{"compound": "C4H10N2S", "space_group": "P21/c", "method": "r²SCAN+rVV10", "computed band gap E_g [eV]": 3.77}
{"compound": "Mg4NiO4(OH)2", "space_group": "P-3m1", "method": "r²SCAN+U+rVV10", "remark": "the magnetic order is undecided", "largest local moment [μB]": 1.70, "saturation magnetisation μ_0M_s [T]": 0.21, "magnetic energy difference ΔE = E_other − E_FM (lowest-energy other order) [meV per magnetic atom]": 0.0}